formula	symmetry	method	result
Mn4FeGa	C2/m	r2SCAN	average Mn Bader charge 0.19 e; average Fe Bader charge -0.33 e; average Ga Bader charge -0.43 e
Sr$_{7}$ZrN$_{6}$	Pbcn	r2SCAN	m$_{e}$*[010] 0.41 mₑ; electron effective mass along c 0.41 mₑ; electron effective mass along [100] 0.45 mₑ
NaSr$_{2}$PuO$_{6}$	P2$_{1}$/c	r2SCAN	Pu–O nearest-neighbor distance 1.99 Å; Na–O nearest-neighbor distance 2.34 Å; Sr–O nearest-neighbor distance 2.49 Å
MgCu8Zn2	Immm	r2SCAN	interband imaginary permittivity ε″ at 0.5 eV 134; interband imaginary permittivity ε″ at 0.75 eV 57; interband imaginary permittivity ε″ at 1 eV 28; interband imaginary permittivity ε″ at 1.25 eV 15; interband imaginary permittivity ε″ at 1.5 eV 8.1; interband imaginary permittivity ε″ at 2 eV 4.4
Y12MgFe6	Im-3	r2SCAN	logarithmic derivative of the magnetic moment with respect to volume 1.00; incompressibility K 48.7 GPa
Sr$_{2}$RhPuO$_{6}$	P2$_{1}$/c	r2SCAN	hull distance 0.0 meV atom⁻¹; cohesive energy (E$_{coh}$) 5.58 eV per atom; theoretical density 7.55 g/cm³; formation energy per atom including spin-orbit coupling -2.685 eV per atom
TlZnAsO$_{4}$	P2$_{1}$	r2SCAN	volume 16 A^3/atom
Sr$_{8}$Co$_{8}$O$_{23}$	Fmm2	r²SCAN+U	volume 12 A^3/atom
Zr$_{3}$Au$_{2}$Al$_{4}$	C2/m	r2SCAN	R(450 nm) 45 %; R(550 nm) 49 %; R(633 nm) 52 %; R(650 nm) 53 %
TbIrGe$_{2}$	Immm	r2SCAN	shear modulus 61.9 GPa; modulus of elasticity in tension 161 GPa; Poisson's ratio ν 0.30; theoretical density 10.9 g/cm³; incompressibility K 135 GPa; universal anisotropy factor A$_{U}$ 0.48
Zr$_{4}$CoAu	P4/mmm	r2SCAN	N(E$_{F}$) 0.49 per eV per atom
MgCd$_{3}$O$_{4}$	P$\bar{4}$3m	r2SCAN	second-order elastic constant C$_{11}$ 125 GPa; second-order elastic constant C$_{12}$ 105 GPa; second-order elastic constant C$_{44}$ 37.5 GPa
YCuZn$_{3}$	Cmcm	r2SCAN	formation enthalpy -0.3 eV per atom
Rb$_{6}$AuI$_{3}$Br$_{2}$	C2/m	r²SCAN+rVV10	calculated smallest direct gap 3.79 eV; calculated band gap with SOC 3.65 eV
Mn$_{2}$ScO$_{6}$	P$\bar{3}$1m	r²SCAN+U	logarithmic derivative of the magnetic moment with respect to volume 0.77; incompressibility K 180 GPa
C$_{14}$H$_{17}$ClN$_{2}$	P$\bar{1}$	r²SCAN + SOC	SOC-induced valence-band spin splitting 0.00 meV; k-linear spin-splitting coefficient of the valence band 0.00 eV Å; conduction band spin-splitting energy 0.00 meV; coefficient α of the linear-in-k spin splitting in the conduction band 0.00 eV Å